formula, case, functional, remark, result
"a-InGaZnO4 (low density, 5.53 g/cc)", "In atom (bonded to 5 O; to 4 O without the defect; 3.88 Å from the defect) at interstitial H (charge -1; as a hydroxyl; nearest metals Zn at 2.3 Å, In at 2.6 Å, Zn at 2.9 Å, In at 2.9 Å and Ga at 2.9 Å)", HSE06 on r²SCAN geometries, "such values missed their lab check, which had only other elements; a learned potential made the glass; metals trap two of the electrons, and in HSE06 such forms are almost never as stable as charge +1", ¹¹⁵In quadrupolar coupling constant C_Q -147 MHz
dissociation of Mo(HF)(NH)F2* into Mo(NH)F2* and HF* on Mo/N-terminated β-Mo2N(001), -, harmonic transition-state theory on RPBE//rev-vdW-DF2, -, log10 kf(200 °C) in s⁻¹ 10.1; log10 kf(300 °C) in s⁻¹ 10.7; log10 kf(400 °C) in s⁻¹ 11.1; base-10 logarithm of the per-site reverse rate constant in s⁻¹ at 300 °C and unit coverages 5.3